Simulation summary

gas-phase ion-pair formation e⁻ + TiCl3(NEtMe) → TiCl2(NEtMe)⁺ (rearranged) + Cl⁻ + e⁻ by B2GP-PLYP-D3(BJ)//ωB97X-D3(BJ) (remark: not checked against measurements) → reaction threshold energy from thermochemistry at 0 K 7.95 eV
loss of one H atom from adsorbed CH3CHCH to the N/Ti-terminated TiN(100) surface, leaving CH2CHCH* and H* by rev-vdW-DF2 (remark: not checked against measurements) → ΔE_rxn (species adsorbed separately) 1.07 eV
*MoBr4 + *Si → *MoBr3 + *SiBr on Mo(110) by harmonic transition-state theory on optB88-vdW//rev-vdW-DF2 (remark: the same calculation in rev-vdW-DF2 missed its lab check on barriers; the barrier may be far too high, as the path may not begin at the reactant's lowest pose; only an estimate, as no saddle converged; a reactant or product has no intact minimum) → log₁₀(k1/s⁻¹), forward step, per site with θ = 1 for each adsorbed reactant, T = 200 °C -3.9, log₁₀(k1/s⁻¹), forward step, per site with θ = 1 for each adsorbed reactant, T = 300 °C -1.0, log₁₀(k1/s⁻¹), forward step, per site with θ = 1 for each adsorbed reactant, T = 400 °C 1.1
4H-SiC (space group P63mc), interstitial N, 4H polytype, charge -1, atom: N with 1 C at 1.43 Å and 2 Si at 1.63 to 1.91 Å, part of the defect by r²SCAN → ground-state Bader charge of N -1.91 e